First-principles data

Within DFT-r2SCAN, InB₅O₈(OH)₂ (space group C2) is found to have a largest longitudinal e of 1.19 C/m², a largest longitudinal d of 2.8 pC/N, a largest shear d of 2.8 pC/N, a size of hydrostatic d of 3.3 pC/N, a largest longitudinal g of 28.7 mV m/N and a largest thickness coupling k2 of 3.5 %.
Within DFT-r2SCAN, CuCo₄GaS₈ (space group F4̄3m) is found to have a largest longitudinal e of 0.10 C/m², a largest longitudinal d of 0.7 pC/N, a largest shear d of 1.1 pC/N, a size of hydrostatic d of 0.0 pC/N, a largest longitudinal g of 5.1 mV m/N and a largest thickness coupling k2 of 0.0 %.
Within DFT-r2SCAN, Ba2(TeO2)(TeO3) (space group Pm) is found to have a largest longitudinal e of 0.67 C/m², a largest longitudinal d of 21.2 pC/N, a largest shear d of 54.5 pC/N, a size of hydrostatic d of 5.3 pC/N, a largest longitudinal g of 167 mV m/N and a largest thickness coupling k2 of 5.7 %.
Within PBEsol+U, MgMnTi(PO₄)₃ (space group Cc) is found to have a largest longitudinal e of 0.36 C/m², a largest longitudinal d of 2.7 pC/N, a largest shear d of 3.7 pC/N, a size of hydrostatic d of 1.8 pC/N, a largest longitudinal g of 28.2 mV m/N and a largest thickness coupling k2 of 0.8 %.
Within DFT-r2SCAN, MgScAlO₄ (space group R3m) is found to have a largest longitudinal e of 0.79 C/m², a largest longitudinal d of 4.4 pC/N, a largest shear d of 6.6 pC/N, a size of hydrostatic d of 0.6 pC/N, a largest longitudinal g of 42.6 mV m/N and a largest thickness coupling k2 of 2.2 %.
Cu₂Al₂TeS₃ (space group C2) was studied in DFT-r2SCAN, where its largest longitudinal e equals 0.13 C/m², its largest longitudinal d equals 1.4 pC/N, its largest shear d equals 2.4 pC/N, its size of hydrostatic d equals 0.3 pC/N, its largest longitudinal g equals 18.4 mV m/N and its largest thickness coupling k2 equals 0.2 %.
Ba₅P₂OS (space group Cmc2₁) was studied in r2SCAN+rVV10 and r2SCAN, where its largest longitudinal e equals 0.66 C/m² and its largest clamped film e31f equals 1.32 C/m².
Within r2SCAN+U and HSE06, Y₂MnSnO₆ (space group R3) is found to have a largest longitudinal e of 1.57 C/m², a largest longitudinal d of 10.4 pC/N, a largest shear d of 8.3 pC/N, a size of hydrostatic d of 9.4 pC/N, a largest longitudinal g of 70.6 mV m/N and a largest thickness coupling k2 of 10.5 %.
Within DFT-r2SCAN, YBiV2O8 (space group I-4m2) is found to have a largest longitudinal e of 0.09 C/m², a largest longitudinal d of 0.2 pC/N, a largest shear d of 5.6 pC/N, a size of hydrostatic d of 0.0 pC/N, a largest longitudinal g of 1.0 mV m/N and a largest thickness coupling k2 of 0.0 %.
Cu2MnSiTe4 (space group I-42m) was studied in r2SCAN+rVV10 and PBEsol+U, where its largest longitudinal e equals 0.05 C/m², its largest longitudinal d equals 0.8 pC/N, its largest shear d equals 1.7 pC/N, its size of hydrostatic d equals 0.0 pC/N, its largest longitudinal g equals 7.3 mV m/N and its largest thickness coupling k2 equals 0.0 %.
Within r2SCAN+rVV10 and r2SCAN, AgGaSnTe₄ (space group I4̄) is found to have a largest longitudinal e of 0.18 C/m², a largest longitudinal d of 5.3 pC/N, a largest shear d of 16.6 pC/N, a size of hydrostatic d of 0.0 pC/N, a largest longitudinal g of 45.3 mV m/N and a largest thickness coupling k2 of 0.5 %.
Within DFT-r2SCAN, Lu₂Ti₂O₇ (space group P2₁) is found to have a largest longitudinal e of 1.26 C/m², a largest longitudinal d of 4.4 pC/N, a largest shear d of 4.6 pC/N, a size of hydrostatic d of 3.3 pC/N, a largest longitudinal g of 16.3 mV m/N and a largest thickness coupling k2 of 1.8 %.
Within DFT-r2SCAN, Ga₃O₃(AsO₄) (space group R3m) is found to have a largest longitudinal e of 0.73 C/m², a largest longitudinal d of 3.9 pC/N, a largest shear d of 7.4 pC/N, a size of hydrostatic d of 2.7 pC/N, a largest longitudinal g of 42.2 mV m/N and a largest thickness coupling k2 of 2.5 %.
Within DFT-r2SCAN, MgZnSeS (space group P3m1) is found to have a largest longitudinal e of 0.31 C/m², a largest longitudinal d of 7.1 pC/N, a largest shear d of 13.2 pC/N, a size of hydrostatic d of 0.0 pC/N, a largest longitudinal g of 94.8 mV m/N and a largest thickness coupling k2 of 1.5 %.
Gd₃GaO₆ (space group Cmc2₁) was studied in r2SCAN and HSE06, where its largest longitudinal e equals 0.25 C/m², its largest longitudinal d equals 2.4 pC/N, its largest shear d equals 6.0 pC/N, its size of hydrostatic d equals 0.5 pC/N, its largest longitudinal g equals 18.6 mV m/N and its largest thickness coupling k2 equals 0.2 %.
Within DFT-r2SCAN, KSrAsO₄·8H₂O (space group I4₁md) is found to have a largest longitudinal e of 0.05 C/m², a largest longitudinal d of 0.8 pC/N, a largest shear d of 0.4 pC/N, a size of hydrostatic d of 1.3 pC/N, a largest longitudinal g of 17.1 mV m/N and a largest thickness coupling k2 of 0.1 %.